- a shorted capacitor of wurtzite Al0.67Sc0.33N (0001) between Ti-ended TiN(111) electrodes, 8 cation planes thick, ordered alloy with zigzag chains of the rarer cation, at -2% biaxial strain, rock-salt TiN strained to fit the film, abrupt single-domain model, at the interface that the polarization points away from: r²SCAN+rVV10 (remark: not checked against measurements; the electrode is strained by up to 7.5%) area-normalised count of contacts from film scandium to electrode titanium 15.1 per nm², d<sub>min</sub>(Sc_film–Ti_electrode) 2.72 Å, mean interfacial bond length between film Sc and electrode Ti 3.19 Å